formula, functional, minimum adsorbate–surface C–Ir distance [angstrom], C–H bond length in the adsorbate [angstrom], C–O bond length in the adsorbate [angstrom], O–H bond length in the adsorbate [angstrom]
CHOH on Ir(211), rev-vdW-DF2, 2.09, 1.10, 1.35, 0.99